DFT results

With HSE06, we obtain for Co2NiPtB4 (space group Cm) (remark: doubtful: the cell and its end members may not have kept one structure) a ΔH_mix relative to CoNiB2 (C2/m) and CoPtB2 (C2/m) of 11.41 meV atom⁻¹.